| compound | space group | system | method | remark | result | measured |
|---|---|---|---|---|---|---|
| unsupported 8-cation-layer (101) slab cleaved from ferroelectric o-Hf₀.₅Zr₀.₅O₂ (Pca21) | - | polar axis c, Hf and Zr in alternate planes, with 1 × (3 O replaced by 2 N) on each face per 37 Å² cell, faces named by its polarization as cut | r²SCAN+rVV10 | not checked against measurements; the film left that phase as it relaxed, and what it became depends on the search | surface excess stress per side of the slab, parallel to the 5.04 Å cell axis (negative if compressive) -3.36 N/m; half the slab's total excess 2D stress perpendicular to the 5.04 Å lattice vector (tensile positive) 6.87 N/m; per-face excess shear stress magnitude along the 5.04 Å cell vector 0.08 N/m | - |
| OSG (SiCOH) with a Si-CH₂-Si to Si-O-Si ratio of 1:3 (Si₃₂C₁₆O₄₈H₃₂ cell) | - | reaction Si-C + CH3OH → Si-OCH3 + H-C of one molecule with one Si-C bond, one site picked for a low-lying TS, d(Si–C) = 1.86 Å, attacked Si bound to 3 O + 1 C, leaving C to 2 H + 2 Si, ∠Si–C–X = 108°, 111°, 114° | rev-vdW-DF2 on r²SCAN+rVV10 geometries | barely checked against measurements; the glass is a bond-switching model; probably about 0.2 eV too low, to judge by coupled cluster on molecules | TS energy (relative to the isolated molecule and bare glass) 1.43 eV; activation energy relative to the molecule's lowest-energy state next to the bond 1.82 eV | - |
| ZrSi₂ | Cmcm, orthorhombic | free-standing (001) slab, 1.1 nm thick,, 6-atomic-layer film with current flowing along [100] at 300 K | PBEsol on rescaled r²SCAN geometries | not checked against measurements | G_ball/W 4.83 G₀/nm; specific ballistic conductance Gb/A 0.343 ×10¹⁵ S/m²; conductance per unit cross section relative to bulk in the ballistic limit 1.01; fraction of bulk conductivity at the same constant scattering time 0.846 | - |
| amorphous In-Ga-Zn oxide (In:Ga:Zn = 2:1:3) | - | O atom (neighbours Zn at 1.98 Å (which has 4 O), Ga at 2.05 Å (4 O), In at 2.12 Å (6 O), Zn at 2.13 Å (5 O); 2.41 Å from the defect) at interstitial H (charge -1; as H on metal; nearest metals Ga at 1.6 Å, In at 1.9 Å, Zn at 2.7 Å, Zn at 3.0 Å and Ga at 3.2 Å) | LAK on r²SCAN geometries | such values missed their lab check; a learned potential made the glass; usually not the lowest form at this charge | ¹⁷O QCC (C_Q) 3.81 MHz; quadrupole asymmetry parameter η 0.27 | - |
| organosilicate glass (SiCOH) with one methyl group to each Si (modelled as Si22C22O33H66) | - | reaction Si-CH3 + HBr → Si-Br + CH4 of one molecule with one Si-CH3 bond, at one 1.84 Å bond picked as typical, with the attacked Si bonded to O at 1.63, O at 1.63, O at 1.63 and C at 1.84 Å, and the leaving C to 3 H and 1 Si at angles of 111°, 111° and 111° to the bond | r²SCAN+rVV10 | the glass is a bond-switching model | ZPE correction to the energy of the unreacted molecule next to the bond (relative to the free gas and bare glass) 0.06 eV; ZPE correction to the barrier measured from the separated reactants (free gas and empty glass) 0.09 eV; ZPE correction to the reaction energy (relative to the free gas and the empty glass, by-product removed to the gas phase) 0.07 eV | - |
| amorphous Ga-Zn mixed oxide with a molar Ga-to-Zn ratio of 1:2 | - | Ga atom (bonded to 4 O at 1.81 to 1.98 Å), defect-free quenched configuration #7 | r²SCAN with semicore states | such values missed their lab check; a learned potential made the glass | ⁷¹Ga NMR quadrupolar coupling parameter C_Q 25.1 MHz | - |
| tetragonal TiSrO₃ | - | Pt_Ti defect, spin-polarized, total moment 0 μB at charge state 0 and 1 μB at charge state -1 | r²SCAN | one charge would lose its carrier to a band; depends on the cell's size; may include a distortion of the host itself; such values missed their lab check | Franck–Condon relaxation energy in charge state 0 after a vertical transition from charge state -1 1.21 eV; Huang–Rhys factor in charge state 0, starting from the geometry of charge state -1 58; effective phonon energy ħΩ in charge state 0, along the 0/-1 configuration coordinate 16 meV; effective phonon energy ħΩ in charge state -1, along the 0/-1 configuration coordinate 16 meV; emission FWHM at 0 K for hole capture in charge state -1 0.48 eV | - |
| H-containing amorphous SiOCN (11 at.% H, simulated as Si₄₀O₄₀N₁₈C₁₀H₁₄) | - | reaction Si-O + CH3OH → Si-OCH3 + H-O of one molecule with one Si-O bond, at one 1.68 Å bond picked for a low product, with the attacked Si bonded to 2 O, 1 N and 1 C, and the leaving O to 2 Si at an angle of 153° to the bond | rev-vdW-DF2 on r²SCAN+rVV10 geometries | barely checked against measurements; the glass is a bond-switching model; probably about 0.2 eV too low, to judge by coupled cluster on molecules | TS energy (relative to the isolated molecule and bare glass) 0.79 eV; activation energy relative to the molecule's lowest-energy state next to the bond 1.51 eV | - |
| amorphous In-Ga oxide (In:Ga = 2:1) | - | O atom (bonded to 3 In and 1 Ga; 3.78 Å from the defect) at an O vacancy holding one H (charge +1; as H on metal; the missing O was bonded to 2 In and 1 Ga; nearest metals Ga at 1.9 Å, In at 2.3 Å, In at 2.6 Å, In at 3.2 Å and In at 3.4 Å) | LAK on r²SCAN geometries | such values missed their lab check; a learned potential made the glass | ¹⁷O QCC (C_Q) -3.38 MHz | - |
| hydroxylated α-Al2O3(0001), with 15.3 bridging OH per nm² | - | reaction O-H* + Ta(OEt)5 → O-Ta(OEt)4* + EtOH (first ligand exchange), 1.37 nm² cell | r²SCAN+rVV10 | this method missed its lab check on barriers; the path ends above the lowest product, and the step's own rise may be far lower | overall ΔE‡ including the desorption step (greatest rise from any state to any that follows it) 1.64 eV | - |
| amorphous Ga2O3 | - | O atom (bonded to 3 Ga; 3.05 Å from the defect) at interstitial H (charge -1; as H on metal; nearest metals Ga at 1.6 Å, Ga at 1.8 Å, Ga at 2.8 Å, Ga at 2.9 Å and Ga at 3.0 Å) | r²SCAN | such values missed their lab check; a learned potential made the glass; usually not the lowest form at this charge | ¹⁷O QCC (C_Q) 5.70 MHz; quadrupole asymmetry parameter η 0.64 | - |
| ferroelectric LiTaO3 | R3c | Sr on Li's site, in the growth that favours it most, with chemical potentials relative to the elements of -2.71 eV for Sr and -1.27 eV for Li | r²SCAN with HSE06 band edges | not checked against measurements | formation energy at the VBM for charge state +1 -2.64 eV; formation energy with the Fermi level at midgap 0.08 eV | - |
| amorphous In-Zn mixed oxide with a molar In-to-Zn ratio of 2:1 | - | O atom (bonded to 4 In; 2.99 Å from the defect) at an O vacancy (charge +2; the missing O was bonded to 4 In and 1 Zn; nearest metals Zn at 2.3 Å, In at 2.4 Å, In at 2.4 Å, In at 2.5 Å and In at 2.8 Å) | HSE06 on r²SCAN geometries | such values missed their lab check; a learned potential made the glass; includes a lasting rearrangement of the glass | ¹⁷O QCC (C_Q) 3.67 MHz | - |
| a free-standing (101) film of 6 cation layers cut from anatase (I41/amd) TiO2 | - | 2×1 cell, bare, doped with 1 Ta for Ti and 1 N for O per 39 Å² cell, dopants in the outermost cation layer | one-shot HSE06 on r²SCAN+rVV10 orbitals and geometries | not checked against measurements; the k-mesh can miss a band edge | IP (surface near the dopants) 8.00 eV; IE (face away from the dopants) 8.09 eV | - |
| (2×1)-reconstructed Ge(100) surface with each dimer atom capped by one H | - | N atom (in C4H13N2Si; bonded to 2 C and Si; one of 2 alike) of the adsorbed product of the step Ge-H* + SiH(NMe2)3 → Ge-SiH(NMe2)2* + HNMe2, surface concentration Γ = 0.78 nm⁻² | HSE06 ΔSCF on r²SCAN+rVV10 geometries | not checked against measurements; the product may have lower forms | N 1s XPS chemical shift vs. gas-phase SiH[N(CH3)2]3 (N bonded to 2 C and Si) -0.90 eV | - |
| amorphous SiO2 with 4.1 OH per nm² | - | reaction O-H* + O-Al(NMe2)2* → (O)2Al(NMe2)* + HNMe2 (later ligand exchange; following O-H* + Al(NMe2)3 → O-Al(NMe2)2* + HNMe2; the grafted Al is bonded to one O and one OH of the surface), 1.45 nm² cell | RPBE//r²SCAN+rVV10 | r2SCAN+rVV10 missed its lab check on barriers; may be largely strain; one patch of a glass that a learned potential made | largest minimum-to-saddle energy rise 0.37 eV; E(TS) − E(adsorbed products) 0.59 eV | - |
| amorphous In-Zn mixed oxide with a molar In-to-Zn ratio of 5:1 | - | O atom (bonded to 3 In; 2.80 Å from the defect) at interstitial H (charge -1; as H on metal; nearest metals Zn at 1.8 Å, In at 2.0 Å, In at 3.3 Å, In at 3.3 Å and In at 3.4 Å) | r²SCAN | not checked against measurements; a learned potential made the glass; usually not the lowest form at this charge; without the cell's charged background, about 0.2 eV higher per unit of positive charge; with the core hole its sign may differ | O 1s binding energy shift in the initial-state approximation, relative to the O mean in the pristine film -0.57 eV; O 1s BE shift (initial state only, same atom, defective minus pristine) -0.16 eV | - |
| zinc-blende AlAs | - | Hᵢ defect, spin-polarized, total moment 1 μB at charge state 0 and 0 μB at charge state -1 | HISS | one charge is never the lowest (negative U); from an extrapolated curve; such values missed their lab check | Franck–Condon relaxation energy in charge state 0 after a vertical transition from charge state -1 0.75 eV; Huang–Rhys factor in charge state 0, starting from the geometry of charge state -1 32 | - |
| pristine GaN (101̄0) facet | - | Si atom (in SiH3; bonded to 3 H, and to N of the surface) of reacted SiH4 (split into SiH3 (on N) and H (on Ga)), surface concentration Γ = 1.01 nm⁻² | HSE06 ΔSCF on r²SCAN+rVV10 geometries | not checked against measurements; other products may be lower | Si 2p3/2 core-level shift with respect to Si bound to 4 H atoms in gaseous SiH₄ -0.90 eV | - |
| ordered Mg₀.₅Zn₀.₅Se | P4̄m2, tetragonal | Gd_Zn defect, chemically ordered alloy, elemental reservoirs (Δμi = 0 for all species) | rev-vdW-DF2 with HSE06 band edges | the guest's 4f shell is frozen; not checked against measurements | formation energy with the Fermi level at midgap -1.69 eV; equilibrium charge state for a mid-gap Fermi level 1 e | - |
| MgO | Fm3̄m, cubic | C_O defect, spin-polarized, total moment 1 μB at charge state +5 and 0 μB at charge state +4 | DD-r²SCAN | it has rearranged away from the named sites; one charge is never the lowest (negative U); an unsure charge correction; such values missed their lab check | vertical emission energy for recombination of a conduction band electron with the defect in charge state +5 5.60 eV; vertical photoionization energy for hole emission from charge state +5 3.02 eV | - |
| diamond cubic Si | Fd3̄m, cubic | Ga_Si–Crᵢ, charge +1, spin 2, about Cs symmetry, nucleus: Si with 4 Si at 2.33 to 2.36 Å, 4.85 Å from the atom with the most spin, mean of 2 alike | DD-PBE0 on HSE06 geometries | - | ∫(ρ↑ − ρ↓) dV over the atom's Voronoi cell 0.015 electrons | - |
| cubic Sc₂O₃ | Ia3̄, cubic | N_O defect, spin-polarized, total moment 0 μB at charge state +1 and 1 μB at charge state 0 | HSE | - | (0/+1) thermodynamic transition level above the valence band edge 1.88 eV; (0/+1) thermodynamic transition level below the conduction band edge 3.83 eV | - |
| RuSi | Pm-3m | under a constant hydrostatic pressure of 4 GPa | RPBE | - | cell length a 2.933 angstrom | RuSi (α, CsCl type, Pm-3m) at ambient pressure: a = 2.9 Å |
| boron-doped amorphous silica (4 B per 15 Si, Si₃₀B₈O₇₂ supercell) | - | reaction B-O + H2 → B-H + H-O of one molecule with one B-O bond, single B–O bond (1.37 Å) selected for a low-lying transition state, with the B under attack coordinated by 3 O and the leaving O coordinated by 1 B + 1 Si, angle to the bond 124°, product state | r²SCAN+rVV10 | the glass is a bond-switching model | leaving-group distance d(B–O_lg) at the attacked B 2.40 angstrom; internuclear distance r between the target boron and the molecule's hydrogen atom that attacks it 1.19 angstrom; distance between the attacking H of the molecule and the transferred H 2.54 angstrom; distance between the leaving O and the transferred H 0.97 angstrom | - |
| 2 F at a regular As–As bond near the interface of Al₂O₃ on In₀.₅Ga₀.₅As(001) with an As-terminated surface | - | in the In₀.₅Ga₀.₅As, 1.2 Å away from interface 1 with Al₂O₃, top (001) face, arsenic termination | HSE | one site in one model; the passivant doesn't stay bonded at the defect; the defect moves or rebonds away from this site; includes a wider rearrangement of the stack; not checked against measurements | total binding energy with respect to 2 isolated F atoms (positive = stable), with the charge state held at 0 9.55 eV; binding energy relative to 2 free F atoms (positive if bound), Fermi level at the VBM of In₀.₅Ga₀.₅As 9.55 eV; binding energy of 2 F atoms with respect to free atoms, positive for bound, Fermi level at the middle of the In₀.₅Ga₀.₅As band gap 9.55 eV; energy to remove 2 F atoms to the free-atom limit, Fermi level at the bottom of the In₀.₅Ga₀.₅As conduction band 9.55 eV | - |
| TiSi₂ | Cmcm, orthorhombic | free-standing (010) slab, 1.58 nm thick,, 11-atomic-layer slab, Si-terminated on both sides, unrelaxed spacing of 1.99 Å to the subsurface Ti layer | RPBE on rescaled r²SCAN geometries | this method missed its lab check on elements' work functions | work function 5.07 eV | - |
| wz-ZnO with Ge and compensating vacancies on 2.08% and 2.08% of the cation lattice sites, respectively | - | relaxed lattice parameters and positions (zero stress), one Zn₄₆GeO₄₈ SQS, no configurational averaging | DFT-LDA | not checked against measurements | cell length a 3.190 angstrom; lattice constant c 5.149 angstrom | - |
| SiO2 on Si3N4 | - | N atom (bonded to 1 N at 1.51 Å and 2 Si at 1.72 to 1.82 Å; 2.6 Å from the defect's centre; 3.5 Å into the amorphous Si3N4 from the interface) at interstitial O (charge 0; 2.4 Å into the amorphous Si3N4 from the interface) in a stack | PBEsol ΔSCF on HSE06 geometries | atoms' shifts narrowly missed their lab check; one small model of the interface; atoms move off their sites | N 1s binding energy shift relative to the average inside the defect-free amorphous Si₃N₄ 1.24 eV; N 1s core-level shift in the initial-state approximation, relative to the average for atoms inside the amorphous Si₃N₄ in the absence of the defect 1.27 eV; total minus initial-state N 1s BE shift, both measured from the mean line inside the amorphous Si₃N₄ with the defect absent -0.03 eV | - |
| SiC | F4̄3m, cubic | biaxial tension, εxx = εyy, σzz = 0, z ⊥ (110) | RPBE | - | in-plane Cauchy stress (σ1 + σ2)/2 under 12% biaxial strain 38.3 GPa; in-plane Cauchy stress (σ1 + σ2)/2 under 14% biaxial strain 40.3 GPa; in-plane Cauchy stress (σ1 + σ2)/2 under 16% biaxial strain 41.1 GPa; in-plane Cauchy stress (σ1 + σ2)/2 under 18% biaxial strain 41.1 GPa; in-plane Cauchy stress (σ1 + σ2)/2 under 20% biaxial strain 40.1 GPa | - |
| SiO₂ on the (001) surface of Si₀.₅Ge₀.₅ constrained in plane to the silicon lattice | - | O atom (bonded to 3 Si at 1.76 to 1.87 Å; 2.6 Å from the defect's centre; 1.6 Å into the Si0.5Ge0.5 from the interface) at interstitial H (charge +1; 0.4 Å into the amorphous SiO2 from the interface) in a stack | r²SCAN ΔSCF on HSE06 geometries | atoms' shifts narrowly missed their lab check; one small model of the interface; the alloy is an ordered stand-in; includes a wider rearrangement of the stack; a final state kept from drawing electrons into an empty level; includes this model's interface dipole | O 1s binding energy shift relative to the average inside the defect-free amorphous SiO₂ 0.45 eV | - |
| monoclinic HfO₂(1̄11) bearing 2.3 terminal OH and 2.3 bridging OH per nm² (hydroxylated) | - | reaction O-H* + O-Mg(OH)* → (O)2Mg* + H2O (condensation; following O-H* + MgCp2 → O-Mg(C5H5)* + CpH and then O-Mg(C5H5)* + H2O → O-Mg(OH)* + CpH; the grafted Mg is bonded to two O and one OH of the surface), A_cell = 1.31 nm² | rev-vdW-DF2//r²SCAN+rVV10 | not checked against measurements | barrier height ΔE‡ 1.29 eV; E(TS) − E(adsorbed products) 0.03 eV; overall ΔE‡ including the desorption step (greatest rise from any state to any that follows it) 2.48 eV | - |